With r²SCAN, we obtain for an O atom (bonded to 2 In and 2 Zn; 3.19 Å from the defect) at an O vacancy holding one H (charge -1; as H on metal; the missing O was bonded to 3 In and 1 Zn; nearest metals In at 1.7 Å, In at 2.1 Å, In at 2.5 Å, In at 2.7 Å and Zn at 3.7 Å) in a-In–Ga–Zn–O with cation ratio In:Ga:Zn = 3:1:2 (remark: not checked against measurements; a learned potential made the glass; it may ionize in a larger cell; metals trap two of the electrons, and in HSE06 such forms are almost never as stable as charge +1; without the cell's charged background, about 0.2 eV higher per unit of positive charge; with the core hole its sign may differ) an initial-state chemical shift of the O 1s binding energy from its mean in the defect-free film of -0.06 eV and a defect-induced initial-state shift in the O 1s binding energy of the same atom of 0.12 eV. With r²SCAN, we obtain for an O atom (bonded to 3 In and 1 Zn; 3.52 Å from the defect) at interstitial H (charge +1; as a hydroxyl; nearest metals Ga at 2.5 Å, In at 2.6 Å, In at 2.6 Å, Zn at 2.8 Å and In at 2.9 Å) in a-In–Ga–Zn–O with cation ratio In:Ga:Zn = 2:1:1 (remark: not checked against measurements; a learned potential made the glass; without the cell's charged background, about 0.2 eV higher per unit of positive charge; with the core hole its sign may differ) an initial-state chemical shift of the O 1s binding energy from its mean in the defect-free film of 0.05 eV and a defect-induced initial-state shift in the O 1s binding energy of the same atom of 0.02 eV. With r²SCAN, we obtain for an O atom (bonded to 1 In, 1 Ga and 1 Zn; 3.01 Å from the defect) at interstitial H (charge -1; as H on metal; nearest metals Ga at 1.7 Å, Zn at 1.7 Å, Zn at 2.8 Å, Ga at 3.1 Å and Zn at 3.2 Å) in a-InGaZnO4 (remark: not checked against measurements; a learned potential made the glass; usually not the lowest form at this charge; without the cell's charged background, about 0.2 eV higher per unit of positive charge; with the core hole its sign may differ) an initial-state chemical shift of the O 1s binding energy from its mean in the defect-free film of -0.05 eV and a defect-induced initial-state shift in the O 1s binding energy of the same atom of 0.10 eV. Calculations on an O atom (bonded to 2 Ga and 2 Zn; to 2 Ga and 1 Zn without the defect; 2.89 Å from the defect) at an O vacancy (charge +2; the missing O was bonded to 2 Ga and 2 Zn; nearest metals Ga at 1.8 Å, Zn at 2.3 Å, Zn at 2.6 Å, Ga at 2.6 Å and Zn at 3.0 Å) in amorphous gallium zinc oxide with an atomic Ga:Zn ratio of 2:1 with r²SCAN (remark: not checked against measurements; a learned potential made the glass; includes a lasting rearrangement of the glass; without the cell's charged background, about 0.2 eV higher per unit of positive charge; with the core hole its sign may differ) yield an initial-state chemical shift of the O 1s binding energy from its mean in the defect-free film of 0.31 eV and a defect-induced initial-state shift in the O 1s binding energy of the same atom of 0.89 eV. Calculations on an O atom (bonded to 2 In and 1 Zn; 3.84 Å from the defect) at an O vacancy (charge 0; the missing O was bonded to 3 In; nearest metals In at 1.4 Å, In at 2.1 Å, In at 2.4 Å, In at 3.3 Å and In at 3.3 Å) in amorphous indium zinc oxide with an atomic In:Zn ratio of 2:1 with r²SCAN (remark: not checked against measurements; a learned potential made the glass; with the core hole its sign may differ) yield an initial-state chemical shift of the O 1s binding energy from its mean in the defect-free film of -0.79 eV and a defect-induced initial-state shift in the O 1s binding energy of the same atom of -0.12 eV. With r²SCAN, we obtain for an O atom (of a hydroxyl; neighbours Zn at 2.01 Å (which has 4 O), Zn at 2.08 Å (5 O), In at 2.36 Å (6 O); H at 0.970 Å; 0.97 Å from the defect) at interstitial H (charge +1; as a hydroxyl; nearest metals Zn at 2.4 Å, Zn at 2.6 Å, Zn at 2.9 Å, In at 2.9 Å and In at 3.4 Å) in a-In–Ga–Zn–O with cation ratio In:Ga:Zn = 1:1:2 (remark: not checked against measurements; a learned potential made the glass; without the cell's charged background, about 0.2 eV higher per unit of positive charge; with the core hole its sign may differ) an initial-state chemical shift of the O 1s binding energy from its mean in the defect-free film of 1.33 eV and a defect-induced initial-state shift in the O 1s binding energy of the same atom of 1.80 eV. With r²SCAN, we obtain for an O atom (bonded to 2 In and 2 Zn; 3.51 Å from the defect) at an O vacancy holding one H (charge +1; as H on metal; the missing O was bonded to 2 In and 2 Zn; nearest metals Zn at 2.0 Å, Zn at 2.1 Å, In at 2.1 Å, In at 2.4 Å and Zn at 3.4 Å) in amorphous In-Zn oxide (In:Zn = 1:2) (remark: not checked against measurements; a learned potential made the glass; without the cell's charged background, about 0.2 eV higher per unit of positive charge; with the core hole its sign may differ) an initial-state chemical shift of the O 1s binding energy from its mean in the defect-free film of -0.12 eV and a defect-induced initial-state shift in the O 1s binding energy of the same atom of 0.18 eV. Calculations on an O atom (bonded to 4 In; 3.37 Å from the defect) at an O vacancy holding one H (charge +1; as H on metal; the missing O was bonded to 3 In; nearest metals In at 1.9 Å, In at 2.0 Å, In at 2.9 Å, In at 3.6 Å and In at 3.7 Å) in amorphous In2O3 with r²SCAN (remark: not checked against measurements; a learned potential made the glass; without the cell's charged background, about 0.2 eV higher per unit of positive charge; with the core hole its sign may differ) yield an initial-state chemical shift of the O 1s binding energy from its mean in the defect-free film of 0.02 eV and a defect-induced initial-state shift in the O 1s binding energy of the same atom of -0.07 eV. Calculations on an O atom (bonded to 3 Ga; to 4 Ga without the defect; 3.39 Å from the defect) at interstitial H (charge -1; as H on metal; nearest metals Ga at 1.6 Å, Ga at 2.4 Å, Ga at 2.9 Å, Ga at 3.0 Å and Zn at 3.1 Å) in amorphous gallium zinc oxide with an atomic Ga:Zn ratio of 5:1 with r²SCAN (remark: not checked against measurements; a learned potential made the glass; usually not the lowest form at this charge; without the cell's charged background, about 0.2 eV higher per unit of positive charge; with the core hole its sign may differ) yield an initial-state chemical shift of the O 1s binding energy from its mean in the defect-free film of 0.06 eV and a defect-induced initial-state shift in the O 1s binding energy of the same atom of -0.26 eV. With r²SCAN, we obtain for an O atom (bonded to 1 In and 3 Zn; to 2 In and 2 Zn without the defect; 2.40 Å from the defect) at an O vacancy holding one H (charge +1; as H on metal; the missing O was bonded to 1 In and 3 Zn; nearest metals In at 1.9 Å, Zn at 2.0 Å, Zn at 2.0 Å, Zn at 2.3 Å and Zn at 3.4 Å) in amorphous indium zinc oxide with an atomic In:Zn ratio of 1:3 (remark: not checked against measurements; a learned potential made the glass; includes a lasting rearrangement of the glass; without the cell's charged background, about 0.2 eV higher per unit of positive charge; with the core hole its sign may differ) an initial-state chemical shift of the O 1s binding energy from its mean in the defect-free film of 0.39 eV and a defect-induced initial-state shift in the O 1s binding energy of the same atom of 0.16 eV. Calculations on an O atom (bonded to 2 In and 2 Zn; 2.73 Å from the defect) at interstitial H (charge -1; as H on metal; nearest metals Zn at 1.6 Å, In at 1.9 Å, In at 2.4 Å, In at 3.1 Å and In at 3.2 Å) in a-In–Ga–Zn–O with cation ratio In:Ga:Zn = 4:2:3 with r²SCAN (remark: not checked against measurements; a learned potential made the glass; usually not the lowest form at this charge; includes a lasting rearrangement of the glass; without the cell's charged background, about 0.2 eV higher per unit of positive charge; with the core hole its sign may differ) yield an initial-state chemical shift of the O 1s binding energy from its mean in the defect-free film of -0.12 eV and a defect-induced initial-state shift in the O 1s binding energy of the same atom of 0.14 eV. With r²SCAN, we obtain for an O atom (bonded to 4 Zn; 3.68 Å from the defect) at interstitial H (charge +1; as a hydroxyl; nearest metals Zn at 2.4 Å, In at 2.5 Å, Zn at 2.6 Å, In at 2.7 Å and Zn at 2.7 Å) in amorphous indium zinc oxide with an atomic In:Zn ratio of 1:1 (remark: not checked against measurements; a learned potential made the glass; includes a lasting rearrangement of the glass; without the cell's charged background, about 0.2 eV higher per unit of positive charge; with the core hole its sign may differ) an initial-state chemical shift of the O 1s binding energy from its mean in the defect-free film of 0.37 eV and a defect-induced initial-state shift in the O 1s binding energy of the same atom of 0.04 eV. Calculations on an O atom (bonded to 2 In and 1 Ga; 1.60 Å from the defect) at interstitial H (charge +1; as a hydroxyl; nearest metals Ga at 2.5 Å, Ga at 2.7 Å, In at 2.7 Å, In at 2.7 Å and Ga at 2.8 Å) in amorphous indium gallium oxide with an atomic In:Ga ratio of 1:1 with r²SCAN (remark: not checked against measurements; a learned potential made the glass; without the cell's charged background, about 0.2 eV higher per unit of positive charge; with the core hole its sign may differ) yield an initial-state chemical shift of the O 1s binding energy from its mean in the defect-free film of 0.11 eV and a defect-induced initial-state shift in the O 1s binding energy of the same atom of 0.66 eV. Calculations on an O atom (bonded to 1 Ga and 3 Zn; 2.94 Å from the defect) at interstitial H (charge +1; as a hydroxyl; nearest metals Ga at 2.3 Å, Zn at 2.6 Å, Ga at 2.7 Å, Zn at 2.9 Å and Zn at 3.1 Å) in amorphous gallium zinc oxide with an atomic Ga:Zn ratio of 1:5 with r²SCAN (remark: not checked against measurements; a learned potential made the glass; without the cell's charged background, about 0.2 eV higher per unit of positive charge; with the core hole its sign may differ) yield an initial-state chemical shift of the O 1s binding energy from its mean in the defect-free film of 0.39 eV and a defect-induced initial-state shift in the O 1s binding energy of the same atom of 0.01 eV. Calculations on an O atom (bonded to 1 Ga and 2 Zn; 3.37 Å from the defect) at an O vacancy (charge 0; the missing O was bonded to 2 Ga and 2 Zn; nearest metals Ga at 1.4 Å, Ga at 1.6 Å, Zn at 2.3 Å, Zn at 2.8 Å and Zn at 2.9 Å) in amorphous gallium zinc oxide with an atomic Ga:Zn ratio of 1:1 with r²SCAN (remark: not checked against measurements; a learned potential made the glass; with the core hole its sign may differ) yield an initial-state chemical shift of the O 1s binding energy from its mean in the defect-free film of -0.16 eV and a defect-induced initial-state shift in the O 1s binding energy of the same atom of 0.00 eV. With r²SCAN, we obtain for an O atom (of a hydroxyl; neighbours Zn at 2.06 Å (which has 4 O), Zn at 2.11 Å (4 O), In at 2.25 Å (6 O); H at 1.001 Å; 1.0 Å from the defect) at interstitial H (charge +1; as a hydroxyl; nearest metals Zn at 2.4 Å, Zn at 2.5 Å, In at 2.5 Å, Zn at 2.5 Å and Ga at 2.6 Å) in a-In–Ga–Zn–O with cation ratio In:Ga:Zn = 5:1:6 (remark: not checked against measurements; a learned potential made the glass; without the cell's charged background, about 0.2 eV higher per unit of positive charge; with the core hole its sign may differ) an initial-state chemical shift of the O 1s binding energy from its mean in the defect-free film of 0.76 eV and a defect-induced initial-state shift in the O 1s binding energy of the same atom of 1.42 eV.